Calculated properties

Crystal & Symmetry & Case & Functional & Calculated smallest direct gap [eV] \\
\hline
NaVOCl4 & C2 & on the lattice of NaTaOCl4 & HSE06+D3(BJ) & 2.528 \\